Simulation summary

Crystal	Symmetry	Case	Functional	Result
Al$_5$Cu$_6$Ta	Cmmm, orthorhombic	+2.4% biaxial strain in the (001) plane	r2SCAN	longest distance from Ta to its first shell of neighbours 3.020 Å; strain normal to the (001) plane -4.066 %
InTaO4	Cmcm	-0.8% biaxial strain in the (001) plane	HSE06	longest distance from Ta to its first shell of neighbours 1.893 Å; strain normal to the (001) plane 0.637 %
Pd$_2$Ru$_3$Ta$_3$	Pmmm, orthorhombic	-1.5% biaxial strain in the (100) plane	r2SCAN	longest distance from Ta to its first shell of neighbours 2.923 Å; strain normal to the (100) plane 1.456 %
Nb$_4$Ta$_2$Mo	C2/m, monoclinic	at 3 GPa	r2SCAN	longest distance from Ta to its first shell of neighbours 3.338 Å; change in volume -1.486 %
MoWTaS$_6$	Cm, monoclinic	-1% biaxial strain in the (001) plane	r²SCAN+D3(BJ)	longest distance from Ta to its first shell of neighbours 2.458 Å; strain normal to the (001) plane 0.284 %
Al$_4$Co$_4$TaTi$_3$	Pmm2, orthorhombic	-	r2SCAN	longest distance from Ta to its first shell of neighbours 2.831 Å
B-Ta2O5	C2/c	+0.75% uniaxial strain along [100]	HSE06	longest distance from Ta to its first shell of neighbours 2.139 Å; mean transverse strain -0.216 %
WNbTa$_2$Se$_8$	Pmm2, orthorhombic	-	r²SCAN+rVV10	longest distance from Ta to its first shell of neighbours 2.607 Å